We ran MACE-MPA-0 (machine-learned potential) on orthorhombic ordered Ta0.5Nb1.5Ru3 (Amm2) and found that its maximum phonon frequency at Γ (simulation cell) is 227.5 cm⁻¹ and its energy of mixing ΔE_mix (reference states: Ta2Ru3 and Nb2Ru3, both in space group I4/mmm) is -5.579 meV/atom. When tetragonal Zr2HfSiO8 (I-4) is calculated with MACE-MPA-0 (machine-learned potential), the maximum phonon frequency at Γ (simulation cell) is 773.1 cm⁻¹ and the energy of mixing ΔE_mix (reference states: ZrHfO4 and ZrSiO4, both in space group I41/a) is -0.268 meV/atom. We ran GAM on cubic Mo3Cu (Pm-3n) and found that its maximum phonon frequency at Γ (simulation cell) is 265.2 cm⁻¹, its Poisson's ratio (Voigt–Reuss–Hill average) is 0.296, its polycrystalline longitudinal sound velocity is 6.094 km/s, its transverse sound velocity vt of the polycrystalline aggregate is 3.280 km/s and its elastic Debye temperature θD is 443.4 K. We ran MACE-MPA-0 (machine-learned potential) on orthorhombic ordered Ba0.5Sr0.5LaVO4 (Amm2) and found that its maximum phonon frequency at Γ (simulation cell) is 602.0 cm⁻¹.